First-principles data

Crystal  Case  Functional  Remark  Migration barrier over 10 Å from the lowest-energy site [eV]
an extra Co atom in amorphous AlN  charge 0, mean over cells  DD-PBE0 on r2SCAN geometries  not checked against measurements; a learned potential made the glass; a lower path may be missing  2.60